We ran DFT (r2SCAN) on the LaNiO₆RuSr (010) surface (Pc, no. 7) and found that its surface energy per unit area is 1.33 J/m^2.
When the ordered Cd₀.₅Zn₀.₅Te (102) surface (I4̄2d, no. 122) is calculated with the study of adsorption in HSE06 (starting from r2SCAN+rVV10's structures), the HSE06 ΔE_ads(O) is 2.10 eV, the HSE06 ΔE_ads(S) is 0.79 eV and the HSE06 adsorption energy difference ΔE_O* − ΔE_S* is 1.31 eV.
We ran r2SCAN+rVV10 on K3In2Te4 (P1) and found that its bulk elastic modulus is 12 GPa.
When the AlCuSTe (102) surface (I2₁2₁2₁, no. 24) is calculated with DFT (r2SCAN), the surface energy per unit area is 0.43 J/m^2.